First-principles data

When TiN/HfO$_{2}$/SiO$_{2}$ MOS structure (t_HfO$_{2}$ = 2.8 nm, t_SiO$_{2}$ = 0.7 nm) containing 3 oxygen-plane and 4 contact-plane vacancies plus 4 second-plane C is calculated with Tsu-Esaki tunnelling with the PBEsol/HSE06 barrier and PBEsol band mass, the log10 gate leakage is -10.7 A/cm².

We ran vdW-DF-cx on matlockite-type BaClH and found that its ρ is 4.29 g/cm3 and its signed distance to the hull of all other phases (positive above) is -41 meV/atom. Measurements on BaClH (P4/nmm) find a density of 4.15 g/cm³ (PbFCl type).

When RhF3 in R-3c is calculated with r2SCAN+rVV10, the ρ is 5.81 g/cm3, the signed distance to the hull of all other phases (positive above) is -271 meV/atom and the E$_{coh}$ per atom is 3.95 eV per atom.

We ran r2SCAN on the (001) surface plane of Mg$_{3}$O$_{5}$Ti$_{2}$ in I4/mmm, no. 139 and found that its surface energy per unit area is 1.0 J m⁻².

When CH3|Si4|CH3 with 6.18×10¹² electrons per cm² is calculated with LDA (charged gate), the Stark-induced change in the band gap is -33 meV, the applied gate voltage is 1.81 V and the capacitive equivalent oxide thickness (CET) is 1.75 nm.

We ran r2SCAN on As$_{3}$Hf$_{2}$ScSe$_{6}$ in P$\bar{3}$1m, no. 162 and found that its signed distance to the hull of all other phases (positive above) is 40 meV/atom and its DOS at the Fermi level is 0.19 per eV per atom.

When Rb2KAlF6:Cr³⁺ at 7 GPa is calculated with embedded-cluster CASCI(3,5) on r2SCAN orbitals, the energy of the ²E state is 1.983 eV and the emission photon energy is 1.693 eV.

When K$_{2}$O$_{3}$Pb$_{2}$ in I2$_{1}$3, no. 199 is calculated with HSE06, the calculated band gap E$_{g}$ is 2.3 eV.